DFT results

r2SCAN + SOC + Boltzmann transport with a constant mean free path run on Ge₂W (Pnma), r2SCAN structure, axes b < a < c (remark: not checked against measurements) finished: transverse orbital magnetoresistance Δρ/ρ (averaged over three axes, with field times mean free path at 100 T nm) = 2.1 %, transverse orbital magnetoresistance Δρ/ρ (averaged over three axes, with field times mean free path at 1000 T nm) = 77 %, longitudinal orbital magnetoresistance Δρ/ρ (averaged over three axes, with field times mean free path at 100 T nm) = 0.55 %, longitudinal orbital magnetoresistance Δρ/ρ (averaged over three axes, with field times mean free path at 1000 T nm) = 11 %